First-principles data

1. beta-silicon nitride (#176), silicon vacancy, charge 0, spin 1, about Cs symmetry, nucleus: N with 3 Si at 1.73 to 1.74 Å, 2.73 Å from the atom with the most spin, mean of 2 alike: r2SCAN on HSE06 geometries (remark: in a test radical the isotropic part was over 25% off the all-electron value) isotropic ¹⁴N hfcc 2.27 MHz, b(¹⁴N) in A∥ = a + 2b 1.35 MHz